Calculated properties

Mo (Im3̄m, cubic), ordered Ge-for-Mo substitution (1 per 16 Mo sites), Mo₁₅Ge cell in Pm-3m, no net charge, uniaxial-stress tension in [100], other stress components zero
functional: DFT (PBEsol)
remark: not checked against measurements; earlier instabilities weren't tested
theoretical tensile strength, taken at the first true-stress peak: 24.4 GPa
engineering tensile strain at peak stress: 12.5 %
relative change in ideal tensile strength (ITS) compared with the undoped material: -18.9 %